Computed values

formula; theory; d(C_ads–Ru_surf), shortest [Å]; maximum C-C bond length within the adsorbate [Å]; d_C–H of the adsorbed species [Å]
CH2C(C)C on the (10-15) surface of ruthenium; rev-vdW-DF2; 1.99; 1.46; 1.10